{"compound": "amorphous phase of In-Ga-Zn-O with 1:4:1 cation stoichiometry", "system": "O atom (bonded to 2 In and 1 Ga; 2.89 Å from the defect) at an O vacancy (charge 0; the missing O was bonded to 3 Ga; nearest metals Ga at 1.4 Å, Ga at 1.7 Å, Ga at 2.4 Å, Ga at 3.5 Å and In at 3.6 Å)", "method": "LAK on r2SCAN geometries", "remark": "such values missed their lab check; a learned potential made the glass", "¹⁷O QCC (C_Q) [MHz]": 5.24}
{"compound": "amorphous oxide of Ga and Zn in the atomic ratio 1:2", "system": "O atom (bonded to 1 Ga and 2 Zn; 2.75 Å from the defect) at interstitial H (charge -1; as H on metal; nearest metals Ga at 1.7 Å, Zn at 1.7 Å, Ga at 2.6 Å, Zn at 2.9 Å and Zn at 3.3 Å)", "method": "HSE06 on r2SCAN geometries", "remark": "such values missed their lab check; a learned potential made the glass; usually not the lowest form at this charge", "¹⁷O QCC (C_Q) [MHz]": 6.15}
{"compound": "amorphous oxide of In and Ga in the atomic ratio 1:5", "system": "O atom (bonded to 2 In and 2 Ga; 2.61 Å from the defect) at an O vacancy holding one H (charge -1; as H on metal; the missing O was bonded to 4 Ga; nearest metals Ga at 1.4 Å, Ga at 1.8 Å, Ga at 2.3 Å, Ga at 2.5 Å and Ga at 3.3 Å)", "method": "HSE06 on r2SCAN geometries", "remark": "such values missed their lab check; a learned potential made the glass; it may ionize in a larger cell; metals trap two of the electrons, and in HSE06 such forms are almost never as stable as charge +1", "¹⁷O QCC (C_Q) [MHz]": 2.90}
{"compound": "amorphous oxide of In and Zn in the atomic ratio 1:5", "system": "O atom (bonded to 4 Zn; 3.19 Å from the defect) at interstitial H (charge +1; as a hydroxyl; nearest metals Zn at 2.3 Å, Zn at 2.4 Å, Zn at 2.8 Å, Zn at 2.8 Å and Zn at 2.8 Å)", "method": "HSE06 on r2SCAN geometries", "remark": "such values missed their lab check; a learned potential made the glass", "¹⁷O QCC (C_Q) [MHz]": 2.25}
{"compound": "amorphous phase of In-Ga-Zn-O with 2:1:1 cation stoichiometry", "system": "O atom (bonded to 2 In and 1 Ga; 2.02 Å from the defect) at two interstitial H from a split H2 (charge 0; as one H on metal and a hydroxyl; the metals nearest to either H are In at 1.7 Å, Zn at 2.5 Å, Ga at 2.6 Å, In at 2.6 Å and Ga at 3.0 Å)", "method": "r2SCAN meta-GGA", "remark": "such values missed their lab check; a learned potential made the glass; the structure isn't a minimum in HSE06", "¹⁷O QCC (C_Q) [MHz]": 2.67, "EFG tensor asymmetry": 0.50}
{"compound": "amorphous phase of In-Ga-Zn-O with 10:1:1 cation stoichiometry", "system": "O atom (bonded to 2 Ga and 1 Zn at 1.86 to 1.97 Å), defect-free, quenched sample 6", "method": "r2SCAN meta-GGA", "remark": "such values missed their lab check; a learned potential made the glass", "¹⁷O QCC (C_Q) [MHz]": 4.59, "EFG tensor asymmetry": 0.21}
{"compound": "amorphous phase of In-Ga-Zn-O with 2:3:1 cation stoichiometry", "system": "O atom (bonded to 3 Ga; to 2 Ga and 1 Zn without the defect; 3.79 Å from the defect) at an O vacancy holding two H (charge 0; as two H on metals; the missing O was bonded to 1 In and 2 Ga; nearest metals In at 1.9 Å, Ga at 2.0 Å, Ga at 2.5 Å, Ga at 3.2 Å and Ga at 3.6 Å)", "method": "HSE06 on r2SCAN geometries", "remark": "such values missed their lab check; a learned potential made the glass; includes a lasting rearrangement of the glass; the sign means little, as η is near 1", "¹⁷O QCC (C_Q) [MHz]": -3.92}
{"compound": "amorphous phase of In-Ga-Zn-O with 3:2:1 cation stoichiometry", "system": "O atom (bonded to 1 In and 2 Zn; 3.78 Å from the defect) at interstitial H (charge +1; as a hydroxyl; nearest metals Ga at 2.4 Å, Zn at 2.4 Å, Zn at 2.6 Å, In at 2.6 Å and In at 2.7 Å)", "method": "HSE06 on r2SCAN geometries", "remark": "such values missed their lab check; a learned potential made the glass", "¹⁷O QCC (C_Q) [MHz]": 6.64}
{"compound": "amorphous In-Ga-Zn oxide (In:Ga:Zn = 1:3:2)", "system": "O atom (bonded to 2 In and 1 Ga; 2.88 Å from the defect) at an O vacancy holding one H (charge -1; as H on metal; the missing O was bonded to 2 In, 1 Ga and 1 Zn; nearest metals Ga at 2.1 Å, In at 2.2 Å, Zn at 2.2 Å, In at 2.4 Å and Zn at 3.2 Å)", "method": "r2SCAN meta-GGA", "remark": "such values missed their lab check; a learned potential made the glass; it may ionize in a larger cell; metals trap two of the electrons, and in HSE06 such forms are almost never as stable as charge +1", "¹⁷O QCC (C_Q) [MHz]": 5.29, "EFG tensor asymmetry": 0.51}
{"compound": "amorphous phase of In-Ga-Zn-O with 2:1:2 cation stoichiometry", "system": "O atom (bonded to 2 In and 1 Ga; to 2 In, 1 Ga and 1 Zn without the defect; 3.37 Å from the defect) at interstitial H (charge -1; as H on metal; nearest metals In at 1.8 Å, In at 2.2 Å, Ga at 2.7 Å, Zn at 2.8 Å and Ga at 2.9 Å)", "method": "HSE06 on r2SCAN geometries", "remark": "such values missed their lab check; a learned potential made the glass; usually not the lowest form at this charge", "¹⁷O QCC (C_Q) [MHz]": 2.70}
{"compound": "amorphous oxide of Ga and Zn in the atomic ratio 1:1", "system": "O atom (of a hydroxyl; neighbours Ga at 1.95 Å (which has 5 O), Zn at 2.07 Å (5 O); H at 0.976 Å; 0.98 Å from the defect) at an O vacancy holding two H (charge +2; as one H on metal and a hydroxyl; the missing O was bonded to 2 Ga and 1 Zn; nearest metals Ga at 1.5 Å, Zn at 2.4 Å, Ga at 2.5 Å, Zn at 3.1 Å and Zn at 3.3 Å)", "method": "r2SCAN meta-GGA", "remark": "such values missed their lab check; a learned potential made the glass; the sign means little, as η is near 1", "¹⁷O QCC (C_Q) [MHz]": 6.07, "EFG tensor asymmetry": 0.98}
{"compound": "amorphous-phase In2O3", "system": "O atom (bonded to 4 In; to 3 In without the defect; 2.65 Å from the defect) at interstitial H (charge -1; as H on metal; nearest metals In at 1.8 Å, In at 2.0 Å, In at 2.9 Å, In at 3.1 Å and In at 3.1 Å)", "method": "r2SCAN meta-GGA", "remark": "such values missed their lab check; a learned potential made the glass; usually not the lowest form at this charge; includes a lasting rearrangement of the glass", "¹⁷O QCC (C_Q) [MHz]": 1.96, "EFG tensor asymmetry": 0.70}
{"compound": "amorphous In-Zn oxide (In:Zn = 1:2)", "system": "O atom (bonded to 2 In and 2 Zn at 1.92 to 2.18 Å), defect-free, quenched sample 6", "method": "HSE06 on r2SCAN geometries", "remark": "such values missed their lab check; a learned potential made the glass; the sign means little, as η is near 1", "¹⁷O QCC (C_Q) [MHz]": -1.34}
{"compound": "amorphous phase of In-Ga-Zn-O with 1:1:4 cation stoichiometry", "system": "O atom (bonded to 2 In and 1 Zn at 1.86 to 2.10 Å), defect-free, quenched sample 6", "method": "r2SCAN meta-GGA", "remark": "such values missed their lab check; a learned potential made the glass", "¹⁷O QCC (C_Q) [MHz]": 5.22, "EFG tensor asymmetry": 0.39}
{"compound": "amorphous oxide of In and Ga in the atomic ratio 3:1", "system": "O atom (bonded to 2 In and 1 Ga at 1.83 to 2.20 Å), defect-free, quenched sample 6", "method": "r2SCAN meta-GGA", "remark": "such values missed their lab check; a learned potential made the glass; the sign means little, as η is near 1", "¹⁷O QCC (C_Q) [MHz]": -3.49, "EFG tensor asymmetry": 0.92}
{"compound": "amorphous oxide of In and Ga in the atomic ratio 2:1", "system": "O atom (bonded to 2 In and 1 Ga; to 2 In and 2 Ga without the defect; 2.08 Å from the defect) at an O vacancy with one H 2.6 Å away (charge -1; as H on metal; the missing O was bonded to 2 In and 1 Ga; the metals nearest to the vacant site are In at 1.4 Å, In at 1.9 Å, Ga at 2.2 Å, In at 3.4 Å and In at 3.4 Å)", "method": "HSE06 on r2SCAN geometries", "remark": "such values missed their lab check; a learned potential made the glass; metals trap two of the electrons, and in HSE06 such forms are almost never as stable as charge +1", "¹⁷O QCC (C_Q) [MHz]": 4.78}